| crystal | case | method | avg. bond length (stretching bonds) [angstrom] |
|---|---|---|---|
| hydroxylated α-cristobalite SiO2(101) (single silanols, 4.9 OH/nm²) | band of the O-H stretch of hydrogen-bonded OH bonded to Si (mixed with the O-H stretch of hydrogen-bonded OH bonded to Ge; the lower in wavenumber of 2 such; one mode per cell) at the reacting site before the step Ge-O-H* + HfCl4 → Ge-O-HfCl3* + HCl (earlier: GeCl4 binds at O-H and loses Cl as HCl, then H2O replaces the grafted group's Cl with OH, releasing HCl (three times)), 1.6 nm² supercell | DFT (PBEsol) | 1.006 |